Calculated properties

Task: estimate the DFT-r2SCAN result for Y3IrTe2 in C2/m, #12.
Answer: heat of formation -1.36 eV atom⁻¹

Task: estimate the DD-r2SCANH with spin-orbit coupling result for Li3CdSbO5 in P-1, #2.
Answer: DD-r2SCANH minimum direct gap minus fundamental gap 0.00 eV

Task: estimate the DFT-r2SCAN result for CuGa2TaN4 in Pmn2_1, #31.
Answer: calculated direct band gap 1.85 eV

Q: What does DFT-PBEsol give for TiTa2N3 in P-62m, #189?
A: The crystal density is 12.17 g/cm³, the energy above the lowest-energy combination of other phases is 132 meV/atom and the density of states at the Fermi level is 0.51 per eV per atom.

Task: estimate the DFT-r2SCAN result for Pb4TiIr3O14 in R-3m, #166.
Answer: calculated E_g 0.00 eV

Q: What does DFT-r2SCAN give for nickel monophosphide in Pbca, #61?
A: The crystal density is 5.96 g/cm³, the energy above the lowest-energy combination of other phases is 16 meV/atom, the cohesive energy per atom is 4.48 eV atom⁻¹ and the density of states at the Fermi level is 0.29 per eV per atom.

Q: What does r2SCAN+rVV10 give for LiCdGaO3 in R-3m, #166?
A: The energy above the lowest-energy combination of other phases is 229 meV/atom.

Q: What does DFT-r2SCAN give for TlIn6O9F3 in P1?
A: The mean atomic volume is 12.9 Å^3/atom.